r²SCAN gives monoclinic V₅Se₂S₂ (C2/m, #12) a formation energy of -0.90 eV per atom.
PET-OMat-S (machine-learned potential) predicts that Sc5Co4Ga (P4/mmm) has a formation energy of -0.42 eV per atom.
DD-PBE0 gives a K atom occupying a vanadium lattice site (K_V) in tetragonal lanthanum vanadate (sublattice concentration 1/6) a computed gap between filled and empty levels of 3.307 eV, a net spin moment of the cell of 4 μB and a largest spin moment on one atom of 0.863 μB.
HSE06 predicts that the (101) face of tetragonal Al₅Pd₄Co (P4/mmm, #123) (slab thickness = 11.6 Å) has a computed band gap of 0.00 eV.